1. Tl5AtBr8 (I-4): r²SCAN+rVV10 average net Bader charge per Tl atom 0.67 e, average net Bader charge per At atom 1.05 e, average net Bader charge per Br atom -0.55 e
2. Na2PuSnTe4 (P2/m): r²SCAN+rVV10 number of 5s electrons per tellurium atom in filled states 1.7, band center ε_5s − E$_F$ of occupied Te states -10.66 eV, number of 5p electrons per tellurium atom in filled states 4.6, band center ε_5p − E$_F$ of occupied Te states -2.08 eV
3. omega-niobium: r2SCAN meta-GGA Bader volume averaged over Nb sites 18.4 Å3
4. Ni$_2$Rh$_2$W (C2/m): r2SCAN meta-GGA m(W) -0.03 μB, m(Ni) 0.43 μB, m(Rh) 0.20 μB
5. gadolinium disulfide (P2$_1$/c): r2SCAN meta-GGA number of 5d electrons per gadolinium atom in filled states 1.8, number of 4f electrons per gadolinium atom in filled states 7.1, DOS-weighted average of E − E$_{VBM}$ over occupied Gd 4f states -5.08 eV, number of 3p electrons per sulfur atom in filled states 4.5, DOS-weighted average of E − E$_{VBM}$ over occupied S 3p states -3.08 eV
6. AgC$_2$NaO$_6$ (R$\bar{3}$): r2SCAN meta-GGA total magnetic moment per atom 0.2 μ_B/atom
7. D019 AlZr$_3$: r2SCAN meta-GGA number of 4d electrons per zirconium atom in filled states 3.1, band center ε_4d − E$_F$ of occupied Zr states -1.36 eV, number of 3p electrons per aluminum atom in filled states 2.3, band center ε_3p − E$_F$ of occupied Al states -2.16 eV
8. Pd$_6$SbZn (P4/mmm): r2SCAN meta-GGA plasma frequency ω$_p$ 3.78 eV, square root of the mean-square Fermi velocity 3.57 ×10⁵ m/s, ρλ 14.3 ×10⁻¹⁶ Ω m², lowest plasma frequency ω$_p$ 3.58 eV, largest principal value of ω$_p$ 3.88 eV, resistivity–mean free path product along the best axis 13.6 ×10⁻¹⁶ Ω m²
9. CaPa2F11 (Ibam): r2SCAN meta-GGA average net Bader charge per Ca atom 1.74 e, average net Bader charge per Pa atom 3.15 e, average net Bader charge per F atom -0.73 e
10. Ba2Zn2SnSi (P-6m2): r2SCAN meta-GGA incompressibility 44 GPa
11. Ba4MgAg (P4/mmm): r2SCAN meta-GGA ε$_2$ at 3 eV excluding the intraband (Drude) term 6.1, ε$_2$ at 5 eV excluding the intraband (Drude) term 2.4
12. NiS$_5$Y$_7$ (Cmcm): r2SCAN meta-GGA resistivity–mean free path product along the worst axis 41.1 ×10⁻¹⁶ Ω m²
13. C$_{14}$H$_{18}$O$_{12}$S$_2$Zn (P$\bar{1}$): r²SCAN+rVV10 number of 3d electrons per zinc atom in filled states 10, DOS-weighted average of E − E$_{VBM}$ over occupied Zn 3d states -4.42 eV, number of 1s electrons per hydrogen atom in filled states 0.5, DOS-weighted average of E − E$_{VBM}$ over occupied H 1s states -6.78 eV, number of 2p electrons per carbon atom in filled states 2.6, DOS-weighted average of E − E$_{VBM}$ over occupied C 2p states -5.01 eV
14. KAm2F8 (C2/m): r2SCAN meta-GGA plasma frequency ω$_p$ 0.31 eV, square root of the mean-square Fermi velocity 0.25 ×10⁵ m/s, ρλ 135 ×10⁻¹⁶ Ω m², lowest plasma frequency ω$_p$ 0.21 eV, largest principal value of ω$_p$ 0.42 eV, resistivity–mean free path product along the best axis 83.9 ×10⁻¹⁶ Ω m²
15. FeGaNi$_2$ (P4/mmm): r2SCAN meta-GGA Bader volume averaged over Ni sites 12.0 Å3, Bader volume averaged over Fe sites 10.8 Å3, Bader volume averaged over Ga sites 11.9 Å3
16. MnRb$_2$S$_6$Sc$_2$ (C2/m): HSE06 hybrid DFT computed band gap 1.2 eV